Simulation summary

[r2SCAN+rVV10] GaBr3 (No. 14): computed least direct gap = 3.69 eV
[DFT (r2SCAN)] Cu9Ga2Al (No. 123): absorption of a small sphere in water (400 to 700 nm) = 24 μm²/μm³, absorption of a small sphere in water (700 to 1350 nm) = 1.4 μm²/μm³
[DFT (r2SCAN)] Pt4GaAl (No. 63): field gradient Vzz (Ga) = 0.59 ×10²¹ V/m², field gradient's asymmetry (Ga) = 0.30, quadrupole coupling size (Ga) = 2.44 MHz, highest NQR line (Ga) = 1.24 MHz, field gradient Vzz (Al) = 3.38 ×10²¹ V/m², field gradient's asymmetry (Al) = 0.57
[DFT (r2SCAN)] YbCo3P2 (Pmmn): computed band gap with spin-orbit coupling = 0.00 eV
[r2SCAN+rVV10] C26H22N4O10Zn2 (No. 2): elastic constant (C11) = 20.9 GPa, elastic constant (C12) = 17.4 GPa, elastic constant (C13) = 18.0 GPa, elastic constant (C22) = 38.3 GPa, elastic constant (C23) = 16.9 GPa, elastic constant (C33) = 76.7 GPa
[DFT (r2SCAN)] SrAu2GaSn (No. 119): nearest neighbours (Au–Ga) = 2.72 Å, nearest neighbours (Au–Sn) = 2.72 Å, nearest neighbours (Sr–Au) = 3.45 Å
[r2SCAN+U] fresnoite-type Na2VO(P2O7): hole mass (in the ab plane) = 4.3 m_e
[DFT (r2SCAN)] BaCaPd2Ga2 (No. 164): volume = 24 Å³/atom
[DFT (r2SCAN)] PdPtGa (No. 62): resistivity times mean free path along worst axis = 19.0 ×10⁻¹⁶ Ω m²
[DFT (r2SCAN)] MgZrTi2N (No. 123): interband ε2 (0.5 eV) = 36, interband ε2 (0.75 eV) = 29, interband ε2 (1 eV) = 31, interband ε2 (1.25 eV) = 25, interband ε2 (1.5 eV) = 23, interband ε2 (2 eV) = 18
[DFT (r2SCAN)] Tl2AlCr2Se6 (C2/m): computed band gap = 0.0 eV
[r2SCAN+rVV10] AgBSe2 (No. 2): hole mass (at 13° from [11−1]) = 0.29 m_e, hole mass (at 20° from [1−10]) = 1.5 m_e, hole mass (at 11° from [111]) = 4.3 m_e
[DFT (r2SCAN)] BaPt2Ga (No. 59): bulk modulus = 68 GPa
[DFT (r2SCAN)] Tb3Au3Sb4 (I-43d): mean Bader basin volume (Tb) = 17.7 Å³, mean Bader basin volume (Au) = 24.8 Å³, mean Bader basin volume (Sb) = 28.9 Å³
[DFT (r2SCAN)] Sc4Rh2PdIn (No. 166): resistivity times mean free path along worst axis = 14.6 ×10⁻¹⁶ Ω m²
[DFT (r2SCAN)] Ca2GaAl3 (R-3m): wavelength (dip in reflectance) = 520 nm, reflectance (dip in reflectance) = 51 %
[hybrid DFT (HSE06)] Fe2GaCl8 (No. 8): computed band gap = 1.3 eV
[r2SCAN+U] MgNiCl4 (No. 74): electron mass (along a) = 2.1 m_e, electron mass (along b) = 7.0 m_e
[r2SCAN+rVV10] SrTeSe2 (No. 36): field gradient Vzz (Se) = 45.8 ×10²¹ V/m², field gradient's asymmetry (Se) = 0.08
[hybrid DFT (HSE06)] Na4CaSi2Se6 (No. 5): computed band gap = 3.7 eV
[r2SCAN+rVV10] CuSbS3 (No. 148): computed least direct gap with spin-orbit coupling = 0.31 eV
[r2SCAN+rVV10] As3Se4 (No. 12) (remark: elastically unstable): elastic constant (C46) = -2.7 GPa
[DFT (r2SCAN)] Sr2Ni3GaGe4 (P-4m2) (remark: metallic, and in good metals electrons carry most of the heat): bulk over shear modulus = 2.06, longitudinal sound speed = 4.72 km/s, transverse sound speed = 2.57 km/s, mean sound speed = 2.86 km/s, Debye temperature = 326 K, minimum lattice thermal conductivity = 0.80 W/(m K)
[DFT (r2SCAN)] K3Sb7O9S3 (No. 173): gap slope with pressure = -25.9 meV/GPa, computed gap slope with log volume = 0.74 eV, computed least direct gap slope with log volume = 1.06 eV, hydrostatic bulk modulus = 28.7 GPa
[DFT (r2SCAN)] La2ZnGa (No. 123): mean Bader basin volume (La) = 25.3 Å³, mean Bader basin volume (Zn) = 26.6 Å³, mean Bader basin volume (Ga) = 29.7 Å³
[DFT (r2SCAN)] Th6Mn23-type Y6Fe23 (No. 225): states at the Fermi level = 0.37 per eV per atom
[r2SCAN+rVV10] C16H16N2 (No. 14): volume = 9 Å³/atom
[r2SCAN+U] Li5Mn3Cr2O10 (P-1): electrons per atom (filled shells, Mn 3d) = 5.0, band centre from the valence band top (filled shells, Mn 3d) = -3.87 eV, electrons per atom (filled shells, Cr 3d) = 4.1, band centre from the valence band top (filled shells, Cr 3d) = -2.11 eV, electrons per atom (filled shells, O 2p) = 5.1, band centre from the valence band top (filled shells, O 2p) = -3.48 eV
[DFT (r2SCAN)] Cs2KRhF6 (No. 225): mean electron mass = 3.70 m_e
[DFT (r2SCAN)] ScNb2Al4 (No. 139): permittivity at 633 nm (ε1) = 4.5, permittivity at 633 nm (ε2) = 19
[DFT (r2SCAN)] CrCoIr6 (No. 187): mean Bader charge (Cr) = 1.11 e, mean Bader charge (Co) = 0.63 e, mean Bader charge (Ir) = -0.29 e
[r2SCAN+rVV10] C11H12N2O4S (No. 2): distance to the next valence band = 0.19 eV